DFT results

[WC] ZrTiC2 (P4/mmm): electronic DOS in a window of about ±0.4 eV centered on the Fermi energy = 0.169 states/eV per atom